Crystal & System & Method & Remark & Result \\
\hline
beta-silicon carbide & H in an interstitial position (H_i), 1×10²⁰ cm⁻³ of defects in the -1 charge state, neglecting phonon-carrier scattering & HSE06 (partly with r2SCAN force constants) + T-matrix and Boltzmann transport & the same calculation in r2SCAN missed its lab check on dopants that give free carriers; the defect's scattering is probably a little low & mean phonon-defect scattering rate from the force-constant change alone (2 THz) 0.064 ns⁻¹; mean phonon-defect scattering rate from the force-constant change alone (3 THz) 0.36 ns⁻¹; mean phonon-defect scattering rate from the force-constant change alone (4 THz) 1.4 ns⁻¹; mean phonon-defect scattering rate from the force-constant change alone (6 THz) 24 ns⁻¹; mean phonon-defect scattering rate from the force-constant change alone (8 THz) 130 ns⁻¹; mean phonon-defect scattering rate from the force-constant change alone (12 THz) 44 ns⁻¹ \\
reaction Mo(C6H6)* → Mo(cyclo[CCHCHCHCHCH])* + H* on Si-terminated tetragonal MoSi2(112) & - & rev-vdW-DF2 & this method puts whole depositions too far uphill & reaction energy (each species adsorbed separately) -0.16 eV \\
gaseous Ni(EtCp)H⁻ & doublet, anion of: (ethylcyclopentadienyl)hydridonickel & ωB97X-D3(BJ) & - & Hirshfeld charge on the Ni atom -0.14 e; Hirshfeld charge on the ethylcyclopentadienyl ligand -0.61 e; Hirshfeld charge on the lone H on the central Ni -0.25 e; Hirshfeld spin population on the Ni atom 0.96; Hirshfeld spin population on the ethylcyclopentadienyl ligand 0.04; Hirshfeld spin population on the lone H on the central Ni 0.00 \\
CH3O/Al3Ti(110) (Al-terminated) & - & rev-vdW-DF2 & - & shortest bond from adsorbate O to surface Al 1.90 Å; C-H bond length within the adsorbate 1.10 Å; C-O bond length within the adsorbate 1.45 Å \\